DFT results

r2SCAN+rVV10 gives the reaction P-O + H2O → P-OH + H-O of one molecule with one P-O bond in borophosphosilicate glass with a 3:2:14 molar ratio of boron to phosphorus to silicon (model composition Si<sub>28</sub>B<sub>6</sub>P<sub>4</sub>O<sub>75</sub>) (single site chosen for a low-energy product: bond length 1.58 Å, P under attack bound to 4 O, departing O bound to 1 P and 1 Si with a bond angle of 122°) (remark: the glass is a bond-switching model) a theoretical gap of the cell at Γ (before the molecule comes) of 5.61 eV, a theoretical gap of the cell at Γ (with the molecule beside it, before it reacts) of 5.67 eV, a theoretical gap of the cell at Γ (at the transition state) of 5.32 eV and a theoretical gap of the cell at Γ (in the product) of 5.49 eV.
PBE0-D3(BJ) on r2SCAN+rVV10 geometries predicts that the reaction Si-N + H2O → Si-OH + H-N of one molecule with one Si-N bond in hydrogenated amorphous silicon nitride (SiN:H) with 20% H (modelled as Si44N62H26) (at one 1.8 Å bond picked as typical, with the attacked Si bonded to 4 N, and the leaving N to 3 Si at angles of 113° and 140° to the bond) (remark: the glass is a bond-switching model; the attacked bond doesn't fully break) has a theoretical gap of the cell at Γ (at the transition state) of 5.98 eV and a theoretical gap of the cell at Γ (in the product) of 5.92 eV.
PBE0-D3(BJ) on r2SCAN+rVV10 geometries predicts that the reaction Si-C + NH3 → Si-NH2 + H-C of one molecule with one Si-C bond in hydrogenated amorphous silicon carbonitride (SiCN:H) with 39% H (modelled as Si36N22C28H54) (at one 1.96 Å bond picked for a low transition state, with the attacked Si bonded to 1 N and 3 C, and the leaving C to 1 H and 3 Si at angles of 102°, 111° and 121° to the bond) (remark: the glass is a bond-switching model) has a theoretical gap of the cell at Γ (before the molecule comes) of 5.67 eV, a theoretical gap of the cell at Γ (with the molecule beside it, before it reacts) of 5.66 eV, a theoretical gap of the cell at Γ (at the transition state) of 4.76 eV and a theoretical gap of the cell at Γ (in the product) of 5.77 eV.
PBE0-D3(BJ) on r2SCAN+rVV10 geometries predicts that the reaction Si-H + NH3 → Si-NH2 + H2 of one molecule with one Si-H bond in hydrogenated amorphous silicon carbon nitride (SiCN:H) with 21 at.% H (model composition Si<sub>46</sub>N<sub>32</sub>C<sub>26</sub>H<sub>28</sub>) (for a representative 1.47 Å bond between the Si under attack (bound to 1 H, 2 N, 1 C) and the leaving-group H (bound to 1 Si)) (remark: the glass is a bond-switching model; this glass's gap and easiest reactions may be those of defects) has a theoretical gap of the cell at Γ (before the molecule comes) of 4.65 eV, a theoretical gap of the cell at Γ (with the molecule beside it, before it reacts) of 4.65 eV and a theoretical gap of the cell at Γ (in the product) of 4.64 eV.